Computed values

| Compound | Symmetry | Method | Calculated least direct gap [eV] |
|---|---|---|---|
| SrMnAs2O8 | C2/m, monoclinic | r²SCAN+U | 2.26 |
| RuMgBi2O6 | P21/c, monoclinic | hybrid DFT (HSE06) | 2.20 |